* Tl2Ge2O7 (space group #92), (101) slab: r2SCAN E_surf 0.8 J m⁻²
* 1L PtS2/HfSiS: r2SCAN+rVV10 unrelaxed W_sep 0.294 J m⁻², interlayer distance 3.20 Å, contact work function 4.73 eV, change in vacuum level upon adsorption of the 2D material 0.240 eV
* P63mc InN(11-20) on Pna21 BiInO3(110): r2SCAN+rVV10 with HSE06 band edges hole barrier from the film into the substrate 0.287 eV, electron barrier from the substrate into the film -2.87 eV
* Pm-3m KMgF3(110) on Pnma LaGaO3(100): r2SCAN+rVV10 ideal work of separation (W_sep) 2.18 J m⁻², shortest nearest-neighbour distance across the interface 2.00 Å, interfacial dipole 0.00907 eV
* Zn2GaTaN4 (space group #121), partner: Ag(001): r2SCAN+rVV10 work of adhesion to Ag(001) (r2SCAN+rVV10) 1.31 J m⁻², wetting ratio with the silver (001) surface calculated using r2SCAN with the rVV10 van der Waals correction 0.51, γ_int with Ag(001) (r²SCAN+rVV10) 2.14 J m⁻²
* Fm-3m K2Se(111) on R-3m Ba3P2O8(0001): r2SCAN+rVV10 ideal work of separation (W_sep) 0.797 J m⁻², shortest nearest-neighbour distance across the interface 2.82 Å, interfacial dipole 0.885 eV
* cubic SrTiO3 (100) grown on cubic LaAlO3 (100), fit 2: r2SCAN+rVV10 with HSE06 band edges hole barrier from the film into the substrate 0.235 eV, electron barrier from the substrate into the film -1.30 eV [experimental value: the interface of SrTiO3 with LaAlO3: valence band offset = 0.15 eV (LaAlO3's edge is the higher)]
* Fe6Be2H (space group Fm-3m): r2SCAN ε_misfit for the best simple lattice match to h-BN(0001) without symmetry breaking 0.10 %
* cubic CsBr (110) grown on cubic CsAu (110): r2SCAN+rVV10 with HSE06 band edges hole barrier from the film into the substrate -2.43 eV, electron barrier from the substrate into the film 2.07 eV
* cubic TbZn (110) grown on cubic MgO (100): r2SCAN+rVV10 (remark: this method failed a lab check: work of separation) ideal work of separation (W_sep) 0.845 J m⁻²
* C2221 Y3TaO7(110) on P21/c LaVO4(001): r2SCAN+rVV10 ideal work of separation (W_sep) 1.58 J m⁻², shortest nearest-neighbour distance across the interface 2.03 Å, interfacial dipole -1.06 eV
* orthorhombic Al4CO4 (110) grown on orthorhombic AlGaN2 (010) [wurtzite (10-10)]: r2SCAN+rVV10 ideal work of separation (W_sep) 1.25 J m⁻², shortest nearest-neighbour distance across the interface 1.89 Å, interfacial dipole 1.23 eV